DFT results

Calculations on tetragonal TbBiTe (P4/nmm) with r²SCAN+rVV10 yield an E_form of -1.2 eV/atom. With DFT-HSE06, we obtain for Na2MgSiTe4 (I-4) an E_form of -0.7 eV/atom. Calculations on monoclinic Cu₈HfTa₇O₂₄ (P2) with DFT-r2SCAN yield an E_form of -2.3 eV/atom. With DFT-r2SCAN, we obtain for rhombohedral Rb₃BO₃ (R-3c) an E_form of -2.0 eV/atom. With DFT-r2SCAN, we obtain for trigonal EuAl₃₅ON₃₅ (P3m1) an E_form of -1.6 eV/atom. With r²SCAN+U, we obtain for ilmenite-type ZnTiO₃ an E_form of -2.7 eV/atom. When ZnTiO3 (R-3) is measured, the formation enthalpy is -309.1 kcal/mol (298 K). Calculations on orthorhombic Al₂Te₃ (Cmc2₁) with DFT-r2SCAN yield an E_form of -0.5 eV/atom. When Al2Te3 (phase not stated) is measured, the formation enthalpy is -319 kJ/mol. Calculations on cubic Zr₄C₃O (Pm-3m) with DFT-r2SCAN yield an E_form of -1.5 eV/atom. Calculations on orthorhombic Li₁₂Ca₆PbSi₅S₂₄ (P222) with r²SCAN+rVV10 yield an E_form of -1.5 eV/atom. With DFT-r2SCAN, we obtain for monoclinic Sr₂₃SiO₂₄ (Cm) an E_form of -2.9 eV/atom. Calculations on Li2CdGeO4 (Pmn21) with DFT-r2SCAN yield an E_form of -1.9 eV/atom. Calculations on cubic Cs₂HfI₆ (Fm-3m) with r²SCAN+rVV10 yield an E_form of -1.5 eV/atom. Calculations on triclinic Ti₁₆Ge₈O₄₇Se (P1) (no spin) with DFT-HSE06 yield an E_form of -2.6 eV/atom. Calculations on cubic Ba₂AgReO₆ (Fm-3m) with DFT-r2SCAN yield an E_form of -2.2 eV/atom. With DFT-r2SCAN, we obtain for cubic GeAs₂O₇ (Pa-3) an E_form of -1.3 eV/atom. With HSE06+D3, we obtain for tetragonal Cs₂MgGeS₄ (P4₂/nnm) an E_form of -1.2 eV/atom.